sinoite (disilicon dinitride oxide), (110) facet, 4.7-Å-thick slab by PBE -> VBM depth below vacuum 6.93 eV
CuPt-ordered InGaSb2 (R3m) by PBEsol -> lattice parameter a 4.465 angstrom, c-axis lattice parameter 21.94 angstrom, calculated density 5.628 g/cm3, mean nearest-neighbour (NN) spacing 2.693 angstrom, minimum atomic pair distance r_min 2.646 angstrom
hexagonal-diamond germanium, (10-10) facet, H-terminated 10.4 Å slab by HSE06 -> VBM depth below vacuum 4.68 eV
Si2CGe (R3m), (11-20) surface, 10.0 Å film by SCAN (remark: doubtful) -> density of states within about 0.2 eV of the Fermi energy 0.278 states/eV per atom